Computed values

crystal; case; method; remark; result
bare α-Al2O3(1-102); recoil ejection of Al from the surface, Al sitting 0.41 Å below the top atom, 5-fold coordinated to substrate O, kicked straight out along the normal, lateral cell area 1.22 nm², 0 K; r2SCAN molecular dynamics; not checked against measurements; "estimated residual outward kinetic energy of Al after escape, for a recoil energy of 19.8 eV 0.34 eV; estimated residual outward kinetic energy of Al after escape, for a recoil energy of 22.51 eV 4.00 eV"
pristine AlN(10-10); recoil ejection of Al from the surface, Al sitting 0.21 Å below the top atom, 3-fold coordinated to substrate N, kicked straight out along the normal, lateral cell area 0.93 nm², 0 K; r2SCAN molecular dynamics; not checked against measurements; "estimated residual outward kinetic energy of Al after escape, for a recoil energy of 13.92 eV 0.24 eV; estimated residual outward kinetic energy of Al after escape, for a recoil energy of 14.69 eV 1.02 eV; estimated residual outward kinetic energy of Al after escape, for a recoil energy of 16.72 eV 2.99 eV"